{"compound": "*CH3 → *CH2 + *H over W(110)", "method": "harmonic transition-state theory on rev-vdW-DF2", "remark": "this method missed its lab check on barriers", "log10 k_fwd (s⁻¹) at 200 °C": 8.5, "log10 k_fwd (s⁻¹) at 300 °C": 9.3, "log10 k_fwd (s⁻¹) at 400 °C": 10.0, "log10 of the reverse rate constant in s⁻¹ at 300 °C, per site at unit coverages": 4.5}